Formula & Space group & System & Functional & CBM effective mass [m_e] \\
\hline
GeAs$_2$Te$_4$ & No. 166 & ultrathin sheet, 2-layer-thick film & HISS & 0.06 \\
SrAg$_2$SeTe & No. 156 & - & DFT (r2SCAN) & 0.14 \\
Cu$_2$SiSe$_3$ & No. 36 & - & DFT (PBEsol) & 0.08 \\
spinel Sn3N4 & Fd-3m & - & GLLB-SC & 0.13 \\